PBE0-D3(BJ)//ωB97X-D3(BJ) run on gas-phase dissociative ionization e⁻ + InMe2(O2CH) → InMe2 + O2CH⁺ (rearranged) + 2 e⁻ (remark: not checked against measurements) finished: reaction threshold energy from thermochemistry at 0 K = 12.11 eV
PBE0-D3(BJ)//ωB97X-D3(BJ) run on gas-phase dissociative ionization e⁻ + SiF3(SMe) → SiF3 + SMe⁺ + 2 e⁻ (remark: not checked against measurements) finished: reaction threshold energy from thermochemistry at 0 K = 12.99 eV
ωB97M-V//ωB97X-D3(BJ) run on the gas-phase dissociative electron attachment e⁻ + IrHCl → IrH⁻ + Cl (remark: not checked against measurements; unsure, as CCSD(T) disagrees) finished: reaction threshold energy from thermochemistry at 0 K = 2.27 eV
CCSD(T)//ωB97X-D3(BJ) run on gas-phase DEA pathway from C₃F₆ to the fragment anion CF₃⁻ and its neutral counterpart C₂F₃, parent molecule: hexafluoropropene (remark: not checked against measurements) finished: reaction threshold energy from thermochemistry at 0 K = 2.95 eV
r2SCAN-D4//ωB97X-D3(BJ) run on gas-phase dissociative electron attachment e⁻ + Al(NMe2)3 → Al(NMe2)2⁻ + NMe2 (remark: not checked against measurements) finished: reaction threshold energy from thermochemistry at 0 K = 2.59 eV
CCSD(T)//ωB97X-D3(BJ) run on gas-phase EI fragmentation pathway GaFCl + e⁻ → GaF + Cl⁺ + 2e⁻ (remark: not checked against measurements) finished: reaction threshold energy from thermochemistry at 0 K = 14.69 eV
PBE0-D3(BJ)//ωB97X-D3(BJ) run on dissociative electron capture by gaseous GaBr₂I to give GaBr₂⁻ and atomic iodine (remark: not checked against measurements) finished: reaction threshold energy from thermochemistry at 0 K = -0.20 eV
PBE0-D3(BJ)//ωB97X-D3(BJ) run on gas-phase ion-pair formation e⁻ + P(tBu)Cl2 → PCl2⁻ + tBu⁺ + e⁻ (remark: not checked against measurements) finished: reaction threshold energy from thermochemistry at 0 K = 7.85 eV
CCSD(T)//ωB97X-D3(BJ) run on gas-phase ion-pair formation e⁻ + SnMe3Br → SnMe3⁺ + Br⁻ + e⁻ (remark: not checked against measurements) finished: reaction threshold energy from thermochemistry at 0 K = 6.81 eV
PBE0-D3(BJ)//ωB97X-D3(BJ) run on gas-phase dissociative electron attachment e⁻ + AlMe2Br → AlMe2⁻ + Br (remark: not checked against measurements) finished: reaction threshold energy from thermochemistry at 0 K = 3.71 eV
PBE0-D3(BJ)//ωB97X-D3(BJ) run on the gas-phase dissociative ionization e⁻ + SiCl(OSiH3) → Si(OSiH3) + Cl⁺ + 2 e⁻ (remark: not checked against measurements) finished: reaction threshold energy from thermochemistry at 0 K = 17.58 eV
B2GP-PLYP-D3(BJ)//ωB97X-D3(BJ) run on gas-phase dissociative ionization e⁻ + IrCp(thf) → Ir(thf)⁺ (rearranged) + Cp + 2 e⁻, thf: tetrahydrofuran (remark: not checked against measurements; a ground state's spin is unsure) finished: reaction threshold energy from thermochemistry at 0 K = 8.83 eV